1. In₃NSb₂ (P3m1): rVV10 electronic DOS in a window of about ±0.2 eV centered on the Fermi energy 0.265 states/eV per atom
2. Co₂GaHf (P4/mmm), under biaxial strain of +1.5% in the (001) plane: r2SCAN electronic DOS in a window of about ±0.2 eV centered on the Fermi energy 0.803 states/eV per atom, average Fermi velocity 2.633 10⁵ m/s, mean in-plane stress (negative in compression) 2.519 GPa
3. D022 Ni₃V: r2SCAN-L electronic DOS in a window of about ±0.2 eV centered on the Fermi energy 0.672 states/eV per atom, average Fermi velocity 2.699 10⁵ m/s
4. MgYSn2 (P4/mmm), +2.25% shear strain between [001] and [110]: rMS-RPBEl electronic DOS in a window of about ±0.2 eV centered on the Fermi energy 0.460 states/eV per atom, average Fermi velocity 7.161 10⁵ m/s, energy relative to the unstrained structure 1.178 meV per atom, τ 0.656 GPa
5. Ge₂La₂Se (R3̄m), at 8 gigapascals: mBEEF electronic DOS in a window of about ±0.2 eV centered on the Fermi energy 0.324 states/eV per atom
6. GaIr₂Ti (I4/mmm): WC electronic DOS in a window of about ±0.2 eV centered on the Fermi energy 0.254 states/eV per atom, average Fermi velocity 7.274 10⁵ m/s
7. Ba2CeRuO6 (Fm-3m): r2SCAN electronic DOS in a window of about ±0.2 eV centered on the Fermi energy 0.401 states/eV per atom, spin polarization around the Fermi energy -100 %
8. RhTi₂ (I4/mmm), under biaxial strain of -1% in the (100) plane: r2SCAN electronic DOS in a window of about ±0.2 eV centered on the Fermi energy 0.434 states/eV per atom, average Fermi velocity 4.315 10⁵ m/s, energy relative to the unstrained structure 3.120 meV per atom, mean in-plane stress (negative in compression) -3.225 GPa
9. In₂La₃Si (P3̄m1): r2SCAN electronic DOS in a window of about ±0.2 eV centered on the Fermi energy 0.469 states/eV per atom, polarization-averaged intraband plasma energy 3.003 eV, ab-plane unscreened plasma frequency 2.881 eV, unscreened plasma frequency along c 3.234 eV, direction-averaged ρλ 28.20 10⁻¹⁶ Ω m², bulk resistivity × MFP, basal plane 29.56 10⁻¹⁶ Ω m²
10. TiRhCuGa (F-43m), +2.4% biaxial strain in the (111) plane, other dimensions held: HSE06 electronic DOS in a window of about ±0.2 eV centered on the Fermi energy 0.630 states/eV per atom, average Fermi velocity 3.786 10⁵ m/s, energy relative to the unstrained structure 18.67 meV per atom, mean in-plane stress (negative in compression) 8.519 GPa
11. BMo₂Si (P6₃/mmc), constrained to the Mo₂BGe lattice: rev-vdW-DF2 electronic DOS in a window of about ±0.2 eV centered on the Fermi energy 0.539 states/eV per atom
12. Ti2Cr2C3 (C2/m): r2SCAN electronic DOS in a window of about ±0.2 eV centered on the Fermi energy 0.641 states/eV per atom
13. molybdenum diphosphide (C2/m), at 6 gigapascals: LDA electronic DOS in a window of about ±0.2 eV centered on the Fermi energy 0.201 states/eV per atom
14. GaH₆Y (R3̄m): vdW-DF2 electronic DOS in a window of about ±0.2 eV centered on the Fermi energy 0.060 states/eV per atom
15. Ca₂Pt₃Zn (R3̄m): mBEEF electronic DOS in a window of about ±0.2 eV centered on the Fermi energy 0.306 states/eV per atom
16. SnPt2Se6 (P-3m1): OFR2 electronic DOS in a window of about ±0.2 eV centered on the Fermi energy 0.103 states/eV per atom
17. FMnSe (P3m1), under +1.5% shear between [112̄0] and [11̄00]: rVV10 electronic DOS in a window of about ±0.2 eV centered on the Fermi energy 0.376 states/eV per atom, average Fermi velocity 2.814 10⁵ m/s, spin polarization around the Fermi energy 99.72 %, maximum spin magnetic moment on a single atom 3.771 Bohr magnetons, energy relative to the unstrained structure 0.155 meV per atom, τ 0.203 GPa
18. Ru2W3C2N3 (P-6m2), on the lattice of Nb2W3C2N3: r2SCAN electronic DOS in a window of about ±0.2 eV centered on the Fermi energy 0.815 states/eV per atom
19. AlLaPdZn₂ (Imm2): PBEsol electronic DOS in a window of about ±0.2 eV centered on the Fermi energy 0.678 states/eV per atom, Voigt–Reuss–Hill shear modulus 21.34 GPa, aggregate Young's modulus Y (VRH) 59.21 GPa, Poisson's ratio (Voigt–Reuss–Hill average) 0.388, polycrystalline longitudinal elastic wave velocity vl 4.082 km/s, S-wave velocity of the polycrystalline material 1.748 km/s
20. MnO₆Pd₂Pt (Cmmm): LDA electronic DOS in a window of about ±0.2 eV centered on the Fermi energy 0.413 states/eV per atom, spin polarization around the Fermi energy -26.04 %, maximum spin magnetic moment on a single atom 3.941 Bohr magnetons
21. Ca₂Cu (I4/mmm): TM (remark: doubtful) electronic DOS in a window of about ±0.2 eV centered on the Fermi energy 0.886 states/eV per atom
22. FeMnNb₄Ta₄ (Cmmm), uniaxial strain ε = +1.6% along [010]: HSE06 electronic DOS in a window of about ±0.2 eV centered on the Fermi energy 0.551 states/eV per atom, σ (uniaxial, tension positive) 3.383 GPa
23. Al₂As₃B₃Sb₂ (Imm2), at 16 gigapascals: HSE06 electronic DOS in a window of about ±0.2 eV centered on the Fermi energy 0.147 states/eV per atom
24. CSc₆Sn₂ (Fm3̄m): LDA electronic DOS in a window of about ±0.2 eV centered on the Fermi energy 0.964 states/eV per atom
25. Hf₂NiV₃ (R3̄m), constrained to the Ta₂V₃Ni lattice: r2SCAN+rVV10 electronic DOS in a window of about ±0.2 eV centered on the Fermi energy 0.840 states/eV per atom
26. Cu₂GeSiSr (I4mm), constrained to the SrAg₂GeSi lattice: HSE06 electronic DOS in a window of about ±0.2 eV centered on the Fermi energy 0.313 states/eV per atom
27. Au₂InSb (Pm): vdW-DF3-opt1 electronic DOS in a window of about ±0.2 eV centered on the Fermi energy 0.402 states/eV per atom, average Fermi velocity 8.939 10⁵ m/s
28. Al₃NbRh₂ (P4/mmm), under biaxial strain of +1% in the (001) plane: r2SCAN electronic DOS in a window of about ±0.2 eV centered on the Fermi energy 0.376 states/eV per atom, energy relative to the unstrained structure 2.559 meV per atom, mean in-plane stress (negative in compression) 2.755 GPa
29. SbSO (I4/mmm), +2% uniaxial strain along [110]: r2SCAN-L electronic DOS in a window of about ±0.2 eV centered on the Fermi energy 0.098 states/eV per atom
30. NiTi₂ (I4/mmm), under biaxial strain of +1.2% in the (001) plane: HSE06 electronic DOS in a window of about ±0.2 eV centered on the Fermi energy 0.500 states/eV per atom, average Fermi velocity 5.050 10⁵ m/s, energy relative to the unstrained structure 2.120 meV per atom, mean in-plane stress (negative in compression) 2.275 GPa
31. gold (Fm3̄m), (111) in-plane biaxial strain of +3%, no out-of-plane cell relaxation: N12 electronic DOS in a window of about ±0.2 eV centered on the Fermi energy 0.289 states/eV per atom, average Fermi velocity 13.54 10⁵ m/s, polarization-averaged intraband plasma energy 8.752 eV, ab-plane unscreened plasma frequency 8.726 eV, unscreened plasma frequency along c 8.806 eV, direction-averaged ρλ 8.792 10⁻¹⁶ Ω m²; vs observed: unstrained Au (Fm-3m): plasma energy 8.6 eV (Drude model), plasma energy 9 eV, plasma energy 9.02 eV (Drude fit to measurements, epsilon infinity taken as 1)
32. AsCuHg (P6₃mc): LAK electronic DOS in a window of about ±0.2 eV centered on the Fermi energy 0.334 states/eV per atom